First-principles data

1. bare amorphous InGaZnO4, surface Zn atom (bonded to 3 O, and to 2 F of the adsorbate; 3.1 Å below the adsorbate-free surface's top heavy atom) beside reacted F2 (split into F (on Ga and Zn) and F (on Zn)), coverage 0.86 per nm²: HSE06 ΔSCF on r2SCAN+rVV10 geometries (remark: its lab check passed, but had no case like this; one small patch, and a learned potential made the glass; its calibration, in a metal, may not carry over; other products may be lower) Zn 2p3/2 core-electron binding energy (CEBE) from the adsorbate-free substrate's vacuum level on a scale anchored to one measured line 1027.78 eV
2. hydroxylated wurtzite ZnO(0001), with 5.6 bridging OH per nm², surface Zn atom (bonded to 3 O, and to O of the adsorbate; 1.4 Å below the adsorbate-free surface's top heavy atom) beside the adsorbed product of the step O-InMe2* + H2O → O-InMe(OH)* + CH4 (earlier: InMe3 binds at O-H and loses Me as CH4), coverage 0.92 per nm²: PBEsol ΔSCF on r2SCAN+rVV10 geometries (remark: its lab check passed, but had no case like this; the slab has an unscreened polarization field; the slab's own field lowers the top's lines by roughly 0.2 eV against the substrate's; its calibration, in a metal, may not carry over; the product may have lower forms) Zn 2p3/2 core-electron binding energy (CEBE) from the adsorbate-free substrate's vacuum level on a scale anchored to one measured line 1023.98 eV